formula	space group	theory	remark	result	observed
YbCrO3	Pnma	r2SCAN	-	maximum local magnetic moment 2.24 μB; spontaneous magnetization 0.00 T; energetic preference for ferromagnetism over the lowest-lying alternative ordering -39 meV per magnetic atom	ordered moment = 2.8 μB (for Cr, 4.2 K)
Mn3ScCr2O9	P63cm	r2SCAN	-	maximum local magnetic moment 3.07 μB; spontaneous magnetization 0.75 T; energetic preference for ferromagnetism over the lowest-lying alternative ordering -87 meV per magnetic atom	-
K2MnF4	I4/mmm	r2SCAN	-	maximum local magnetic moment 4.18 μB; spontaneous magnetization 0.00 T; energetic preference for ferromagnetism over the lowest-lying alternative ordering -38 meV per magnetic atom	ordered moment = 4.54 μB (K2NiF4 type, single crystal, for Mn, 4.2 K, neutron scattering)
AlGe2La2	Cmcm	r2SCAN	the magnetic order is undecided	maximum local magnetic moment 0.21 μB; spontaneous magnetization 0.06 T; magnitude of the spin polarization at the Fermi level 7 %; energetic preference for ferromagnetism over the lowest-lying alternative ordering 2 meV per magnetic atom	-
FePdPt	Imm2	r2SCAN	-	maximum local magnetic moment 3.40 μB; spontaneous magnetization 1.05 T; magnitude of the spin polarization at the Fermi level 49 %; energetic preference for ferromagnetism over the lowest-lying alternative ordering 83 meV per magnetic atom	-
Cs2PtSb2	Cmcm	HSEsol	-	maximum local magnetic moment 0.09 μB; spontaneous magnetization 0.04 T	-
CsF2	Pa-3	r2SCAN	-	maximum local magnetic moment 0.48 μB; spontaneous magnetization 0.14 T; energetic preference for ferromagnetism over the lowest-lying alternative ordering 0.0 meV per magnetic atom	-
Ga2Mn2Pt	Cmmm	r²SCAN+rVV10	-	maximum local magnetic moment 3.93 μB; spontaneous magnetization 0.00 T; magnitude of the spin polarization at the Fermi level 0.0 %; energetic preference for ferromagnetism over the lowest-lying alternative ordering -57 meV per magnetic atom	-
LiMgMn2Te4	I-42m	PBE	-	maximum local magnetic moment 3.97 μB; spontaneous magnetization 0.00 T; magnitude of the spin polarization at the Fermi level 0.0 %; energetic preference for ferromagnetism over the lowest-lying alternative ordering -5.3 meV per magnetic atom	-
CoO4RbV	P63	r²SCAN+U	-	maximum local magnetic moment 2.47 μB; spontaneous magnetization 0.00 T; energetic preference for ferromagnetism over the lowest-lying alternative ordering -3 meV per magnetic atom	-
Co2FeS6	Pnnm	PBE	-	maximum local magnetic moment 0.82 μB; spontaneous magnetization 0.18 T; magnitude of the spin polarization at the Fermi level 97 %; energetic preference for ferromagnetism over the lowest-lying alternative ordering 12 meV per magnetic atom	-
Cr2O6TcZn	R3	r²SCAN+U	-	maximum local magnetic moment 2.48 μB; spontaneous magnetization 0.34 T; energetic preference for ferromagnetism over the lowest-lying alternative ordering -46 meV per magnetic atom	-